tetragonal Cs2F5MoO (I4mm, No. 107) (-1.2% biaxial strain in the (001) plane) was studied in HSE, where its lattice parameter a equals 6.510 Å, its cell parameter along the c axis equals 9.368 Å, its ρ_calc equals 3.955 g cm⁻³, its ⟨d_NN⟩ equals 2.180 Å, its minimum first-shell coordination distance d_min of Mo equals 1.688 Å and its maximum distance from Mo to its first-shell neighbors equals 1.688 Å.
Within GGA-PBEsol, orthorhombic CoSi2TaZr (F222, No. 22) is found to have a lattice parameter a of 5.327 Å, a b-axis lattice constant of 5.329 Å, a cell parameter along the c axis of 10.93 Å, a ρ_calc of 8.288 g cm⁻³, a ⟨d_NN⟩ of 2.485 Å and an average distance between Co and its 8 nearest neighbours of 2.562 Å.
Within r²SCAN, Ca2IrPtZn (Cm) is found to have a lattice parameter a of 7.031 Å, a b-axis lattice constant of 8.698 Å, a cell parameter along the c axis of 4.146 Å, a ρ_calc of 8.640 g cm⁻³, a ⟨d_NN⟩ of 2.735 Å and an average distance between Pt and its 10 nearest neighbours of 2.901 Å.
Within r²SCAN, Mg4NiZn3 (P4/mmm) is found to have a lattice parameter a of 3.154 Å, a cell parameter along the c axis of 13.15 Å, a ρ_calc of 4.468 g cm⁻³ and a ⟨d_NN⟩ of 2.746 Å.
RbNbSe3 (Cmc21) (-1% biaxial strain in the (001) plane) was studied in r²SCAN, where its lattice parameter a equals 7.405 Å, its b-axis lattice constant equals 12.69 Å, its cell parameter along the c axis equals 6.199 Å, its ρ_calc equals 4.736 g cm⁻³, its ⟨d_NN⟩ equals 2.677 Å and its minimum first-shell coordination distance d_min of Se equals 2.411 Å.
Within GGA-PBEsol, cubic Eu2FeH6 (Fm-3m, No. 225) is found to have a lattice parameter a of 7.122 Å, a ρ_calc of 6.726 g cm⁻³, a ⟨d_NN⟩ of 1.817 Å, a minimum first-shell coordination distance d_min of Fe of 1.615 Å and a maximum distance from Fe to its first-shell neighbors of 1.615 Å.
hexagonal AuLaSi (P63mc, No. 186) was studied in GGA-PBEsol, where its lattice parameter a equals 4.341 Å, its cell parameter along the c axis equals 8.301 Å, its ρ_calc equals 8.922 g cm⁻³ and its ⟨d_NN⟩ equals 2.741 Å.
In experiments on CSi (R3m), a = 3.073, c = 82.94 Å (33R, hexagonal axes). In experiments on CSi (α (hexagonal), P63mc), the density is 3.21 g/cm³. Within r²SCAN, 33R-CSi (R3m, No. 160) is found to have a lattice parameter a of 3.078 Å, a cell parameter along the c axis of 83.09 Å, a ρ_calc of 3.222 g cm⁻³, a ⟨d_NN⟩ of 1.885 Å, a minimum first-shell coordination distance d_min of C of 1.884 Å and a maximum distance from C to its first-shell neighbors of 1.894 Å.
Experimentally, unstrained Ga2Te3 (cubic, F-43m) has a density of 5.57 g/cm³ (298 K). tetragonal Ga2Te3 (I41md, No. 109) (-0.75% biaxial strain in the (001) plane) was studied in r²SCAN, where its lattice parameter a equals 7.689 Å, its cell parameter along the c axis equals 11.95 Å, its ρ_calc equals 4.910 g cm⁻³, its ⟨d_NN⟩ equals 2.599 Å, its minimum first-shell coordination distance d_min of Te equals 2.577 Å and its maximum distance from Te to its first-shell neighbors equals 2.676 Å.
Within r²SCAN, InGaAlN3 (P3m1) (at 10 GPa) is found to have a lattice parameter a of 3.204 Å, a cell parameter along the c axis of 7.962 Å, a ρ_calc of 5.947 g cm⁻³, a ⟨d_NN⟩ of 1.911 Å, a minimum first-shell coordination distance d_min of In of 2.057 Å and a maximum distance from In to its first-shell neighbors of 2.145 Å.
trigonal I6IrLiRb2 (P-3m1, No. 164) (at 1 GPa) was studied in HSE, where its lattice parameter a equals 7.845 Å, its cell parameter along the c axis equals 6.875 Å, its ρ_calc equals 5.129 g cm⁻³, its ⟨d_NN⟩ equals 2.923 Å, its minimum first-shell coordination distance d_min of Rb equals 3.806 Å and its maximum distance from Rb to its first-shell neighbors equals 3.925 Å.
Within r²SCAN, SiGe (Fmmm) (at 2 GPa) is found to have a lattice parameter a of 3.889 Å, a b-axis lattice constant of 9.405 Å, a cell parameter along the c axis of 9.631 Å, a ρ_calc of 3.798 g cm⁻³, a ⟨d_NN⟩ of 2.370 Å and a minimum first-shell coordination distance d_min of Ge of 2.406 Å.